* zinc-blende BP (110), 16.1 Å thick film: rSCAN calculated band gap 0.6 eV [experimental value: bulk BP (F-43m): band gap 2.0 eV (298 K)]